{"compound": "dissociation of an isolated SeCl4 molecule into SeCl3 and Cl⁻ upon capture of a free electron", "method": "r2SCAN-D4//ωB97X-D3(BJ)", "remark": "not checked against measurements", "reaction threshold energy from thermochemistry at 0 K [eV]": -1.69}
{"compound": "gas-phase dissociative electron attachment e⁻ + BMe2(CH2tBu) → BMe(CH2tBu) + CH3⁻", "method": "r2SCAN-D4//ωB97X-D3(BJ)", "remark": "not checked against measurements", "reaction threshold energy from thermochemistry at 0 K [eV]": 4.07}
{"compound": "O-loss channel forming OsOCl⁻ in DEA to gaseous OsO2Cl", "method": "PBE0-D3(BJ)//ωB97X-D3(BJ)", "remark": "not checked against measurements", "reaction threshold energy from thermochemistry at 0 K [eV]": 3.70}
{"compound": "gas-phase dissociative ionization e⁻ + ZnCl(Me-amd) → Zn(Me-amd) + Cl⁺ + 2 e⁻", "system": "Me-amd: N,N'-dimethylacetamidinato", "method": "r2SCAN-D4//ωB97X-D3(BJ)", "remark": "not checked against measurements", "reaction threshold energy from thermochemistry at 0 K [eV]": 17.65}
{"compound": "gas-phase dissociative electron attachment e⁻ + ZnMe(nPr) → ZnMe + nPr⁻", "method": "PBE0-D3(BJ)//ωB97X-D3(BJ)", "remark": "not checked against measurements", "reaction threshold energy from thermochemistry at 0 K [eV]": 2.96}
{"compound": "gas-phase dissociative ionization e⁻ + GaMe2(tBu) → GaMe2 + tBu⁺ + 2 e⁻", "method": "ωB97M-V//ωB97X-D3(BJ)", "remark": "not checked against measurements", "reaction threshold energy from thermochemistry at 0 K [eV]": 9.34}
{"compound": "the gas-phase dissociative electron attachment e⁻ + SiH2(OH)2 → SiH(OH)2 + H⁻", "method": "PBE0-D3(BJ)//ωB97X-D3(BJ)", "remark": "not checked against measurements", "reaction threshold energy from thermochemistry at 0 K [eV]": 3.22}
{"compound": "the gas-phase dissociative ionization e⁻ + TaO2F → TaOF + O⁺ + 2 e⁻", "method": "PBE0-D3(BJ)//ωB97X-D3(BJ)", "remark": "not checked against measurements", "reaction threshold energy from thermochemistry at 0 K [eV]": 20.51}
{"compound": "H-loss channel forming Zn(SH)⁻ in DEA to gaseous ZnH(SH)", "method": "PBE0-D3(BJ)//ωB97X-D3(BJ)", "remark": "not checked against measurements", "reaction threshold energy from thermochemistry at 0 K [eV]": 1.52}
{"compound": "gas-phase dissociative ionization e⁻ + Rh(allyl)(CO)3 → Rh(allyl)(CO)2 + CO⁺ + 2 e⁻", "method": "B2GP-PLYP-D3(BJ)//ωB97X-D3(BJ)", "remark": "not checked against measurements", "reaction threshold energy from thermochemistry at 0 K [eV]": 14.63}
{"compound": "electron-induced loss of a singly charged fluorine cation from gas-phase MoSF4 leaving neutral MoSF3 and 2 free electrons", "method": "B2GP-PLYP-D3(BJ)//ωB97X-D3(BJ)", "remark": "not checked against measurements", "reaction threshold energy from thermochemistry at 0 K [eV]": 21.96}
{"compound": "gas-phase dissociative ionization e⁻ + NiMe2 → NiMe + CH3⁺ + 2 e⁻", "method": "ωB97M-V//ωB97X-D3(BJ)", "remark": "not checked against measurements; a ground state's spin is unsure", "reaction threshold energy from thermochemistry at 0 K [eV]": 11.55}
{"compound": "dissociative electron ionisation of isolated Sc(NH2)3 (products: Sc(NH2)2, NH2⁺, 2 e⁻)", "method": "ωB97M-V//ωB97X-D3(BJ)", "remark": "not checked against measurements", "reaction threshold energy from thermochemistry at 0 K [eV]": 15.50}
{"compound": "the gas-phase ion-pair formation e⁻ + SeO(OH)2 → SeO(OH)⁺ + OH⁻ + e⁻", "method": "CCSD(T)//ωB97X-D3(BJ)", "remark": "not checked against measurements", "reaction threshold energy from thermochemistry at 0 K [eV]": 10.06}
{"compound": "gas-phase dissociative electron attachment e⁻ + GaEtCl2 → GaCl2⁻ + C2H5", "method": "r2SCAN-D4//ωB97X-D3(BJ)", "remark": "not checked against measurements", "reaction threshold energy from thermochemistry at 0 K [eV]": -0.18}
{"compound": "reaction Ti(SiH3)Cl3(g) + e⁻ → TiCl3⁻(g) + SiH3⁺(g) + e⁻", "method": "r2SCAN-D4//ωB97X-D3(BJ)", "remark": "not checked against measurements", "reaction threshold energy from thermochemistry at 0 K [eV]": 8.23}
{"compound": "gas-phase dissociative ionization e⁻ + GaMe2(NCO) → GaMe2⁺ + NCO + 2 e⁻", "method": "B2GP-PLYP-D3(BJ)//ωB97X-D3(BJ)", "remark": "not checked against measurements", "reaction threshold energy from thermochemistry at 0 K [eV]": 10.71}
{"compound": "dissociative electron ionisation of isolated AlH(NH2)2 (products: AlH(NH2), NH2⁺, 2 e⁻)", "method": "ωB97M-V//ωB97X-D3(BJ)", "remark": "not checked against measurements", "reaction threshold energy from thermochemistry at 0 K [eV]": 15.79}
{"compound": "the gas-phase dissociative electron attachment e⁻ + HfCl2(NEt2) → HfCl(NEt2)⁻ + Cl", "method": "ωB97M-V//ωB97X-D3(BJ)", "remark": "not checked against measurements", "reaction threshold energy from thermochemistry at 0 K [eV]": 4.65}
{"compound": "the gas-phase ion-pair formation e⁻ + TeH(SMe) → TeH⁻ + SMe⁺ + e⁻", "method": "CCSD(T)//ωB97X-D3(BJ)", "remark": "not checked against measurements", "reaction threshold energy from thermochemistry at 0 K [eV]": 9.24}
{"compound": "the gas-phase dissociative electron attachment e⁻ + RuOCl → RuO⁻ + Cl", "method": "ωB97M-V//ωB97X-D3(BJ)", "remark": "not checked against measurements; a ground state's spin is unsure", "reaction threshold energy from thermochemistry at 0 K [eV]": 2.34}
{"compound": "dissociation of an isolated TiH3Cl molecule into TiH2Cl and H⁻ upon capture of a free electron", "method": "r2SCAN-D4//ωB97X-D3(BJ)", "remark": "not checked against measurements", "reaction threshold energy from thermochemistry at 0 K [eV]": 1.74}
{"compound": "gas-phase dissociative ionization e⁻ + SnH(NMe2) → Sn(NMe2)⁺ + H + 2 e⁻", "method": "CCSD(T)//ωB97X-D3(BJ)", "remark": "not checked against measurements", "reaction threshold energy from thermochemistry at 0 K [eV]": 9.03}
{"compound": "the gas-phase dissociative ionization e⁻ + OsI4 → OsI3 + I⁺ + 2 e⁻", "method": "CCSD(T)//ωB97X-D3(BJ)", "remark": "not checked against measurements; includes a large, rough spin-orbit shift", "reaction threshold energy from thermochemistry at 0 K [eV]": 12.34}